isomerization of the cyclic adsorbate cyclo[CCCHCHCHCH]* to ring-opened CCHCHCHCHC* on Ir(111) by harmonic transition-state theory on RPBE//rev-vdW-DF2 → log10 of the rate constant of the forward reaction in s⁻¹ at 200 °C 3.0, log10 of the rate constant of the forward reaction in s⁻¹ at 300 °C 4.8, log10 of the rate constant of the forward reaction in s⁻¹ at 400 °C 6.1, log10 of the reverse rate constant in s⁻¹ at 300 °C 4.9
rhombohedral MoS2, Y_Mo center, atoms exchanged with reservoirs of the pure elements by rev-vdW-DF2 with HSE06 band edges (remark: not checked against measurements) → ΔHf (EF = E_VBM + Eg/2) 0.36 eV, stable charge state q at midgap EF -1 e
bcc W(110) / 7 atomic planes of N-terminated rock-salt TiN(111) / hcp Ru(0001) junction, lowest layer named first, shared in-plane supercell holding 10:9:12 surface cells, peak strain 3.1%, angle between close-packed rows across the lower interface 0°, across the upper 29° by DFT-r2SCAN (remark: an idealized interface) → d_int (TiN to upper Ru) 1.68 Å, nearest-neighbor N-Ru distance (shortest) across the upper TiN/Ru interface 1.96 Å, nearest-neighbor Ti-Ru distance (shortest) across the upper TiN/Ru interface 2.83 Å
outward diffusion of B at the Co/Si-terminated CoSi(100) surface, 1.3 B atoms/nm², from its most stable site up to 2.15 Å deep to that on the surface by rev-vdW-DF2 (remark: not checked against measurements; a host atom moved far off its site; metastable, as a structure with a displaced host atom lies lower) → energy barrier for the entire pathway, neglecting zero-point vibrational energy 0.25 eV, barrier zero-point correction ΔZPE 0 eV, attempt frequency ν0 (T = 300 °C) 5.5e+12 s⁻¹
the transition state of the gas-phase ligand exchange TaF5 + SiH3N(CH3)2 → Ta(N(CH3)2)F4 + SiH3F, singlet path by ωB97X-D3(BJ) → Ta···F separation in the bond undergoing cleavage 2.21 Å, Mayer bond order for the Ta-F bond being cleaved 0.31, Si···N separation in the bond undergoing cleavage 2.35 Å, Mayer bond order for the Si-N bond being cleaved 0.32, distance between the Ta and N atoms of the bond being made 2.07 Å, Mayer bond order of the forming Ta-N bond 0.82
H interstitial near the Al2O3/Al0.25Ga0.75N(0001) interface, 3.8 Å into amorphous Al2O3 from interface 1, Ga face (0001) of Al0.25Ga0.75N against Al2O3, bonded to 1 O at charge +1 and to 2 Al at charge -1 by TASK (remark: one site in one model; a metastable level in HSE06; the same calculation in HSE06 missed its lab check) → E(0/-1) − EV, with EV of Al0.25Ga0.75N 0.70 eV
amorphous Ta2O5 with 4.7 OH per nm², reaction OH* + aniline → NHPh* + H2O, 1.27 nm² cell, gas at 10 Pa by transition-state theory on rev-vdW-DF2//r2SCAN+rVV10 (remark: not checked against measurements; one patch of a glass that a learned potential made; the slab has a lower form) → Arrhenius activation energy for product desorption into the gas phase at 250 °C 0.41 eV, log10 k_des (k_des in s⁻¹) for the gaseous product at 250 °C 12.2
methylated amorphous SiO2 (a model of SiOCH), with 2.8 Si-CH3 and 1.4 OH per nm², reaction CF3C2H4SH → C3H4F3S* + H* (by S-H scission, opening one of the surface's Si-O bonds), 1.45 nm² cell by HSE06-D3(BJ)//r2SCAN+rVV10 (remark: not checked against measurements; one patch of a glass that a learned potential made; the slab may have a lower form) → ΔEr for forming the adsorbed products from the non-interacting reactants 0.19 eV
zinc-blende GaAs [F-43m], Pt on Ga's site, net spin 2 μB at charge +1 and 3 μB at charge 0 by DFT-HSE06 (remark: the spin is unsure) → configuration coordinate displacement ΔQ for the +1/0 transition 2.03 amu^½ Å, maximum atomic displacement between charge states +1 and 0 0.07 Å
gas-phase dissociative electron attachment e⁻ + SiH3(NEtMe) → SiH2(NEtMe)⁻ + H by r2SCAN-D4//ωB97X-D3(BJ) (remark: not checked against measurements) → Eth (thermochemical, 0 K) 2.59 eV
3C-SiC, H_C center, neutral defect with 1 unpaired electron, hydrogen relaxed off-center by HSE06 (partly with r2SCAN force constants) + T-matrix and Boltzmann transport (remark: the same calculation in r2SCAN missed its lab check; leaves out scattering by the defect's spin or reorientation; may not be converged in the phonon mesh; from a small supercell, whose images affect the defect strongly) → phononic thermal conductivity at room temperature with 1 × 10¹⁷ defects per cubic centimeter 538 W m-1 K-1, κ_lat(300 K) at a defect concentration of 1×10¹⁸ cm⁻³ 511 W m-1 K-1, κ_lat(300 K) at a defect concentration of 1×10¹⁹ cm⁻³ 383 W m-1 K-1, 300 K lattice thermal conductivity at a defect density of 1E20 cm-3 184 W m-1 K-1
interstitial O in a stack of amorphous Al2O3 between W(110) electrodes with 6.2 more O per nm², electrode side of interface 1, 3.3 Å from the interface, 8.8×10¹³ /cm² by DFT-PBEsol (remark: one site in one model) → Bader charge of the O atom -1.28 e
carbon-doped oxide (SiCOH) with one CH3 for every three Si (amorphous Si30C10O55H30 model), reaction Si-CH3 + H2O → Si-OH + CH4 of one molecule with one Si-CH3 bond, at one 1.83 Å bond picked as typical, with the attacked Si bonded to O at 1.61, O at 1.62, O at 1.64 and C at 1.83 Å, and the leaving C to 3 H and 1 Si at angles of 110°, 111° and 112° to the bond by rev-vdW-DF2 on r2SCAN+rVV10 geometries (remark: not checked against measurements; the glass is a bond-switching model) → energy of the pre-reaction complex relative to the gas-phase molecule and the bare glass -0.25 eV
transition state of the gas-phase reaction Hf(CH3O)3Cp + Si(OH)(CH3)(OSiH3)2 → Hf(OSi(CH3)(OSiH3)2)(CH3O)2Cp + CH3OH, singlet path; second reactant: a molecular model of a silanol beside a methyl; surface modeled: a low-k organosilicate by ωB97X-D3(BJ) → magnitude of the imaginary vibrational frequency 715 cm^-1, sum of Hirshfeld charges on the atoms of the first reactant 0.10 e
hydrogenated amorphous SiC with 42 atomic percent hydrogen (simulated as Si40C44H60), reaction Si-C + HF → Si-F + H-C of one molecule with one Si-C bond, at one 1.91 Å bond picked for a low product, with the attacked Si bonded to 1 H and 3 C, and the leaving C to 1 H and 3 Si at angles of 101°, 103° and 131° to the bond by r2SCAN+rVV10 (remark: barely checked against measurements; the glass is a bond-switching model; probably about 0.2 eV too low, to judge by coupled cluster on molecules) → transition-state energy relative to the gas-phase molecule and pristine glass 1.13 eV, activation energy relative to the molecule's lowest-energy state next to the bond 1.45 eV
CH3N(CH3)NH adsorbed on Hf/N-terminated HfN(100) by optB88-vdW//rev-vdW-DF2 (remark: the same calculation in rev-vdW-DF2 missed its lab check; the program warned about an electronic state) → formation energy (gas-phase references: CH4, NH3, H2) 1.27 eV
gas-phase reaction e + MnOF → MnO + F⁺ + 2e by PBE0-D3(BJ)//ωB97X-D3(BJ) (remark: not checked against measurements) → Eth (thermochemical, 0 K) 22.15 eV
aqueous-phase scission of the silicon–germanium bond in SiH(GeH3)F-GeH3 (a molecular model for SiGe) by the F⁻ ion, microsolvated by 3 extra waters, 1 mol/L etchant, associative route by ωB97M-V/SMD//B3LYP-D4 (remark: this method missed its lab check) → electronic energy of the post-reaction complex with respect to the separated reactants -148.2 kJ/mol
4 ML WS2 with layer sequence (AbA)(BcB)(CaC)(BcB), atomic planes listed from the bottom, A/B/C for anions and a/b/c for cations by r2SCAN+rVV10 → interlayer gap d between layers 1 and 2 from the bottom, measured between facing atomic planes 3.130 Å, interlayer gap d between layers 2 and 3 from the bottom, measured between facing atomic planes 3.122 Å, interlayer gap d between layers 3 and 4 from the bottom, measured between facing atomic planes 3.130 Å
wurtzite-phase AlN in which phosphorus occupies 4.17% of the anion positions, relaxed lattice, Al48P2N46 simulation cell, single ferroelectric domain by DFT-PBEsol (remark: the same calculation in r2SCAN+rVV10 missed its lab check) → piezo coefficient d33 6.0 pm/V, piezo coefficient d31 -2.4 pm/V, piezo coefficient d15 -3.1 pm/V, d33,f (clamped film, along c) 4.61 pm/V
NH2/MoSi2(10-11) (hexagonal phase, Si termination) by rev-vdW-DF2 (remark: this method missed its lab check) → formation energy relative to NH3(g) and H2(g) -1.24 eV
bare Mo(110) vs. monoclinic ZrO2(-111) hydroxylated to 4.5 nm⁻² bridging OH, initial uptake of MoO2Cl2 after the inhibitor acetylacetone (enol) (100 Pa; a full layer wherever it stays), p_precursor = 10 Pa by transition-state theory on rev-vdW-DF2//r2SCAN+rVV10 (no better than guessing on published processes) (remark: this method missed its lab check on sticking probabilities; first steps on ideal surfaces, not a film's selectivity; the limits are for a further step that takes 1 s or no time; this approach missed its lab check on selectivity; uptake on Mo(110) is rough; uptake on ZrO2 may be too low) → log10 uptake-rate ratio, Mo(110) over ZrO2, at 250 °C (lower bound) 3.1, log10 uptake-rate ratio, Mo(110) over ZrO2, at 550 °C (lower bound) 0.6, upper estimate of log10 of the uptake rate on Mo(110) relative to ZrO2 at 250 °C 4.3, upper estimate of log10 of the uptake rate on Mo(110) relative to ZrO2 at 550 °C 3.0
gas-phase dissociative ionization e⁻ + HfCp → Hf⁺ + Cp + 2 e⁻ by ωB97M-V//ωB97X-D3(BJ) (remark: not checked against measurements; spin-contaminated; an atom's spin-orbit lowering may be too small) → Eth (thermochemical, 0 K) 10.66 eV
amorphous In-Zn-O with In:Zn = 1:5, O atom (bonded to 4 Zn; 2.79 Å from the defect) at interstitial H (charge -1; as H on metal; nearest metals Zn at 1.7 Å, Zn at 1.9 Å, Zn at 2.3 Å, Zn at 2.6 Å and Zn at 3.1 Å) by HSE06 on r2SCAN geometries (remark: such values missed their lab check; a learned potential made the glass; usually not the lowest form at this charge) → C_Q(¹⁷O) 2.81 MHz